Computed values

Formula; Symmetry; Method; Calculated bandgap [eV]
orthorhombic Pt3Cd3Pb2; Pmm2; GGA-PBEsol; 0.00
Cu2PbSnS5; P3m1; rev-vdW-DF2; 0.00